Computed values

With a collision-limit estimate on ωB97M-V//PBE0-D3(BJ) with Lindemann falloff, we obtain for the gas-phase reaction WF5 → WF4 + F (remark: not checked against measurements) a log10 of an upper bound on the rate constant in s⁻¹ (300 °C, in 100 Pa of N2) of -24.3. With RPBE//r²SCAN+rVV10, we obtain for the ligand transfer F* + BCl3 → Cl* + BFCl2, which hands Cl to a top Al atom (originally bonded to 3 O and 3 F; already with 2 Cl in place of as many F) on (0001) surface of fluorinated α-Al2O3, 15.3 F atoms/nm² (1.37 nm² supercell) (remark: not checked against measurements; a state may be metastable) a reaction energy (from the separated reactants to the separated products, in the surface's lowest form found) of 1.05 eV. With r²SCAN+rVV10, we obtain for an inhibitor layer of pinacolborane (bound by HBpin → BC6H12O2* + ½ H2) on bare W(110) surface (surface cell area 1.48 nm²) (remark: this method missed its lab check on layers' densities and losses; its electronic state is in doubt; this form may be reached only by further steps) a reaction energy per added molecule (from 2.7 to 3.4 per nm²) of 3.26 eV. With HSE06, we obtain for C-for-O substitution in the amorphous HfO2 layer of an Pt(111)-electrode stack (site coordinated to 2 Hf and 1 Pt, 1.2 Å from the electrode's surface plane at interface 1, 9.9×10¹³ cm⁻²) (remark: one site in one model; the defect moves or rebonds away from this site; includes another atom's leaving its site; run without spin) a number of Bader electrons that the electrode gains from the defect of 1.42 and a Bader charge of the C atom of 0.65 e. With B3LYP-D4/C-PCM, we obtain for the first transition state in the aqueous cleavage of the Si-C bond of Si(CH3)3-CH3 (a cluster model of a low-k organosilicate) by acid hydrolysis with H3O⁺ (3 further explicit waters, etchant at 1 mol/L, dissociative path; at this point: Si-C breaks and H transfer) a Si-C distance (bond to the leaving group) of 2.031 Å and a magnitude of the imaginary frequency of 904 cm-1. With r²SCAN with HSE06 band edges, we obtain for the point defect Al_C in cubic diamond (C) (remark: such peaks were too low in GaN; this method missed its lab check on levels) an emission peak if radiative (electron capture at charge 0) of 3.94 eV. With harmonic transition-state theory on RPBE//rev-vdW-DF2, we obtain for H2O2(ads) → 2 OH(ads) on Rh(111) (remark: the saddle is mainly another motion than the bond's breaking) a log10 of the forward rate constant in s⁻¹ (200 °C) of 11.3, a log10 of the forward rate constant in s⁻¹ (300 °C) of 11.5, a log10 of the forward rate constant in s⁻¹ (400 °C) of 11.6, a log10 of the backward rate constant in s⁻¹ (300 °C, per site at unit coverages) of -8.2 and a log10 of the reaction probability per collision from the gas (300 °C) of -3.6. Calculations on a 5-atom Mo cluster on the bare m-HfO2(-111) surface (putative global minimum, unreacted with the surface) with rev-vdW-DF2 (remark: the same calculation in r2SCAN+rVV10 missed its lab check; rests on an intact structure that is metastable against reacting with the surface) yield a binding energy per atom against isolated adatoms (positive if bound) of 2.96 eV and an energy to detach one atom as an isolated adatom of 3.51 eV. With RPBE-D3//r²SCAN+rVV10, we obtain for CH4 adsorbed on Si(100)-(2×1), with one OH and one H on each dimer, and every OH on the same side of the row (coverage 0.85 per nm², intact) (remark: not checked against measurements) an adsorption energy (negative if bound) of -0.14 eV. With r2SCAN, we obtain for interstitial Al in a bond-switching model of normal-density amorphous SiO2 (charge 0 e, most stable site in each amorphous cell, cell-averaged) (remark: the glass is a bond-switching model) a Bader charge of Al of 2.51 e and a net spin moment of 1 μB. Calculations on an O atom (bonded to C; one of 4 alike) of intact adsorbed W(CO)6 on bare NiAl (110) substrate (1.08 nm⁻² coverage) with PBEsol ΔSCF on r²SCAN+rVV10 geometries (remark: its lab check passed, but had no case like this; at best metastable, as a reacted form is lower) yield a core-level O 1s binding energy (from the Fermi level, calibrated to one measured line) of 532.66 eV. Calculations on interstitial O in amorphous In-Ga-Zn oxide (In:Ga:Zn = 1:2:1) (at a site where it rests at charge 0 as a peroxide ion, with O bonded to Ga at 1.91 Å, Zn at 1.94 Å, and O bonded to Ga at 1.87 Å, Fermi level at the conduction band minimum, against ½O2) with DD-PBE0 (remark: a learned potential made the glass; not checked against measurements, and a related check on crystals missed; one site in one model) yield a formation energy (charge 0) of 0.95 eV and a formation energy (charge -2) of -2.18 eV. With ωB97M-V//ωB97X-D3(BJ), we obtain for the gas-phase dissociation ScH(vinyl)2⁺ (rearranged) → ScH(vinyl) + C2H3⁺ (remark: not checked against measurements) a dissociation energy at 0 K of 6.15 eV. With transition-state theory on optB88-vdW//r²SCAN+rVV10, we obtain for the reaction [C4H10O3P]H* + Hf(NMe2)4 → [C4H10O3P]Hf(NMe2)3* + HNMe2 (Hf(NMe2)4 = tetrakis(dimethylamido)hafnium) at a full inhibitor layer of butylphosphonic acid (bound by BuPO3H2 + OH* → PC4H10O3* + H2O; 4.5 per nm²) on hydroxylated m-ZrO2(-111), bridging OH coverage 4.5 nm⁻² (1.33 nm² periodic slab, gas held at 10 Pa) (remark: not checked against measurements; a product has no bond to the surface, and might desorb; other bonds change too; the reference layer relaxed to a lower form; the separated products may be too high; with estimated vibrations) a Arrhenius activation energy of desorption of the gaseous product (250 °C) of 0.69 eV and a log10 of the rate constant of desorption of the gaseous product in s⁻¹ (250 °C) of 10.3. Calculations on one W atom on free-standing pristine monolayer h-BN, at 6% biaxial tension (at the transition state for passing through) with r²SCAN+rVV10 yield a deformation energy of the sheet of 9.82 eV. With HSE06 on r²SCAN+rVV10 geometries, we obtain for 5-layer WS2 with AbA BcB AbA CaC AcA stacking (stacking order: bottom → top, anions: uppercase) (remark: not checked against measurements) a valence band maximum relative to the vacuum above (at Γ) of -5.467 eV, a share of the valence band maximum on layer 1 from the bottom of 9 %, a share of the valence band maximum on layer 2 from the bottom of 38 %, a share of the valence band maximum on layer 3 from the bottom of 36 %, a share of the valence band maximum on layer 4 from the bottom of 14 % and a share of the valence band maximum on layer 5 from the bottom of 2 %.